Computed values

* rhombohedral Zn3Al2O6 (R3m, No. 160), at the lattice parameters of Zn3Ga2O6: LDA computed direct gap E_g,dir 1.611 eV
* monoclinic BaSnS3 (C2/m, No. 12): HSE06 computed direct gap E_g,dir 1.673 eV
* ilmenite-type calcium metastannate, (0001) in-plane biaxial strain of -2%: DD-RSH-CAM computed direct gap E_g,dir 6.967 eV
* trigonal ordered Zn0.5Hg0.5Te (P3m1, No. 156): M08-SO computed direct gap E_g,dir 2.153 eV